Simulation summary

Ga2UBr6 in P21/c | r²SCAN+U | electrons per atom (filled shells, Ga 4s): 2.0 | band centre from the valence band top (filled shells, Ga 4s): -2.79 eV | electrons per atom (filled shells, Ga 4p): 0.9 | electrons per atom (filled shells, U 6d): 2.2 | electrons per atom (filled shells, U 5f): 2.8 | band centre from the valence band top (filled shells, U 5f): -0.80 eV
Y3Ag3Zn2 in P-62m | r2SCAN | electrons per atom (filled shells, Y 4d): 2.3 | band centre from the Fermi level (filled shells, Y 4d): -1.90 eV | electrons per atom (filled shells, Ag 4d): 9.8 | band centre from the Fermi level (filled shells, Ag 4d): -5.13 eV | electrons per atom (filled shells, Zn 3d): 9.9 | band centre from the Fermi level (filled shells, Zn 3d): -7.46 eV
CoGaGe2 in Cmcm, No. 63 | r2SCAN | electrons per atom (filled shells, Co 3d): 8.0 | band centre from the Fermi level (filled shells, Co 3d): -2.26 eV | electrons per atom (filled shells, Ga 4s): 1.3 | band centre from the Fermi level (filled shells, Ga 4s): -6.08 eV | electrons per atom (filled shells, Ga 4p): 1.8 | band centre from the Fermi level (filled shells, Ga 4p): -5.21 eV
Rb3LiCu2Br8 in C2/m, No. 12 | r²SCAN+U+rVV10 | electrons per atom (filled shells, Rb 4p): 6.0 | band centre from the valence band top (filled shells, Rb 4p): -9.51 eV | electrons per atom (filled shells, Cu 3d): 9.5 | band centre from the valence band top (filled shells, Cu 3d): -3.25 eV | electrons per atom (filled shells, Br 4p): 5.6 | band centre from the valence band top (filled shells, Br 4p): -1.57 eV
NiTa8C4S8 in R-3m, No. 166 | r2SCAN | electrons per atom (filled shells, Ni 3d): 8.6 | band centre from the Fermi level (filled shells, Ni 3d): -2.98 eV | electrons per atom (filled shells, Ta 5d): 3.8 | electrons per atom (filled shells, C 2p): 3.4 | band centre from the Fermi level (filled shells, C 2p): -5.14 eV | electrons per atom (filled shells, S 3p): 4.5
Y2Ge in Cmcm | r2SCAN | electrons per atom (filled shells, Y 4d): 2.0 | band centre from the Fermi level (filled shells, Y 4d): -1.72 eV | electrons per atom (filled shells, Ge 4s): 1.4 | band centre from the Fermi level (filled shells, Ge 4s): -8.49 eV | electrons per atom (filled shells, Ge 4p): 3.2 | band centre from the Fermi level (filled shells, Ge 4p): -2.29 eV
Mn2Co2Pd2GaAl in P-4m2, No. 115 | r2SCAN | electrons per atom (filled shells, Mn 3d): 5.6 | band centre from the Fermi level (filled shells, Mn 3d): -2.57 eV | electrons per atom (filled shells, Co 3d): 7.9 | band centre from the Fermi level (filled shells, Co 3d): -1.87 eV | electrons per atom (filled shells, Pd 4d): 9.3 | band centre from the Fermi level (filled shells, Pd 4d): -4.01 eV
YAuZn3 in Cmcm, No. 63 | r2SCAN | electrons per atom (filled shells, Y 4d): 2.4 | band centre from the Fermi level (filled shells, Y 4d): -2.37 eV | electrons per atom (filled shells, Au 5d): 9.7 | band centre from the Fermi level (filled shells, Au 5d): -5.21 eV | electrons per atom (filled shells, Zn 3d): 10 | band centre from the Fermi level (filled shells, Zn 3d): -7.52 eV
C17H11LaO11 in P-1 | r²SCAN+rVV10 | electrons per atom (filled shells, La 5d): 1.1 | band centre from the valence band top (filled shells, La 5d): -4.09 eV | electrons per atom (filled shells, La 4f): 0.2 | band centre from the valence band top (filled shells, La 4f): -2.71 eV | electrons per atom (filled shells, H 1s): 0.6 | band centre from the valence band top (filled shells, H 1s): -5.99 eV
K2CuSb in Cmcm | r²SCAN+rVV10 | electrons per atom (filled shells, K 3p): 6.0 | band centre from the valence band top (filled shells, K 3p): -14.78 eV | electrons per atom (filled shells, Cu 3d): 9.8 | band centre from the valence band top (filled shells, Cu 3d): -1.88 eV | electrons per atom (filled shells, Sb 5s): 1.7 | band centre from the valence band top (filled shells, Sb 5s): -8.46 eV
Er3Os4Ge13 in Pm-3n, No. 223 | r2SCAN | electrons per atom (filled shells, Ge 4p): 2.6 | band centre from the Fermi level (filled shells, Ge 4p): -3.56 eV
Sr2Ir2Zn3 in C2/m | r2SCAN | electrons per atom (filled shells, Ir 5d): 8.7 | band centre from the Fermi level (filled shells, Ir 5d): -2.16 eV | electrons per atom (filled shells, Zn 3d): 10 | band centre from the Fermi level (filled shells, Zn 3d): -7.23 eV
Ca3InGa2 in P4/mmm, No. 123 | r2SCAN | electrons per atom (filled shells, Ga 4p): 2.7 | band centre from the Fermi level (filled shells, Ga 4p): -1.47 eV
V5MoGe2 in P-4m2, No. 115 | r2SCAN | electrons per atom (filled shells, Ge 4p): 3.2 | band centre from the Fermi level (filled shells, Ge 4p): -3.61 eV
LiAgCoCl6 in C2/c, No. 15 | r²SCAN+U | electrons per atom (filled shells, Ag 4d): 9.5 | band centre from the Fermi level (filled shells, Ag 4d): -3.54 eV | electrons per atom (filled shells, Co 3d): 7.2 | band centre from the Fermi level (filled shells, Co 3d): -3.43 eV | electrons per atom (filled shells, Cl 3p): 5.5 | band centre from the Fermi level (filled shells, Cl 3p): -2.05 eV
Sc6GeSe5 in C2/m, No. 12 | r2SCAN | electrons per atom (filled shells, Se 4p): 4.8 | band centre from the Fermi level (filled shells, Se 4p): -5.09 eV
AuBr in P42/ncm | r²SCAN+rVV10 | electrons per atom (filled shells, Au 5d): 9.7 | band centre from the valence band top (filled shells, Au 5d): -3.35 eV | electrons per atom (filled shells, Br 4p): 5.3 | band centre from the valence band top (filled shells, Br 4p): -3.51 eV
InSn3Se6 in P21/m, No. 11 | r²SCAN+rVV10 | electrons per atom (filled shells, Se 4p): 4.5 | band centre from the Fermi level (filled shells, Se 4p): -3.16 eV
Zn3SiAs4 in Pmn21, No. 31 | r2SCAN | electrons per atom (filled shells, Zn 3d): 10 | band centre from the Fermi level (filled shells, Zn 3d): -6.71 eV | electrons per atom (filled shells, Si 3p): 2.4 | electrons per atom (filled shells, As 4s): 1.7 | band centre from the Fermi level (filled shells, As 4s): -10.50 eV | electrons per atom (filled shells, As 4p): 4.1
NH4K5Zn4Sn5S17 in I-4m2 | r²SCAN+rVV10 | electrons per atom (filled shells, K 3p): 6.0 | band centre from the valence band top (filled shells, K 3p): -12.50 eV | electrons per atom (filled shells, Zn 3d): 10 | band centre from the valence band top (filled shells, Zn 3d): -5.77 eV | electrons per atom (filled shells, Sn 5s): 1.2 | band centre from the valence band top (filled shells, Sn 5s): -8.14 eV
ZrRuAl in Cmcm | r2SCAN | electrons per atom (filled shells, Zr 4d): 2.9 | band centre from the Fermi level (filled shells, Zr 4d): -2.16 eV | electrons per atom (filled shells, Ru 4d): 7.5 | band centre from the Fermi level (filled shells, Ru 4d): -2.45 eV | electrons per atom (filled shells, Al 3p): 2.2 | band centre from the Fermi level (filled shells, Al 3p): -3.34 eV
Cd(SH)2 in P-1, No. 2 | r²SCAN+rVV10 | electrons per atom (filled shells, Cd 4d): 10 | band centre from the valence band top (filled shells, Cd 4d): -7.43 eV | electrons per atom (filled shells, H 1s): 0.5 | band centre from the valence band top (filled shells, H 1s): -4.62 eV | electrons per atom (filled shells, S 3p): 4.8 | band centre from the valence band top (filled shells, S 3p): -2.27 eV
SrAg6Al4 in P-6m2, No. 187 | r2SCAN | electrons per atom (filled shells, Ag 4d): 9.8 | band centre from the Fermi level (filled shells, Ag 4d): -5.47 eV | electrons per atom (filled shells, Al 3p): 2.6 | band centre from the Fermi level (filled shells, Al 3p): -3.09 eV
ordered PtTe0.5Se1.5 in C2/m, No. 12 | r²SCAN+rVV10 | electrons per atom (filled shells, Pt 5d): 8.5 | band centre from the valence band top (filled shells, Pt 5d): -4.25 eV | electrons per atom (filled shells, Te 5s): 1.9 | band centre from the valence band top (filled shells, Te 5s): -11.79 eV | electrons per atom (filled shells, Te 5p): 4.0 | band centre from the valence band top (filled shells, Te 5p): -3.54 eV